Calculated properties

Q: What does r2SCAN+rVV10 give for HgCs in R-3m?
A: The E_form is -0.23 eV per atom.

Q: What does DFT-r2SCAN give for CuPt3B in P3m1?
A: The E_form is -0.14 eV per atom.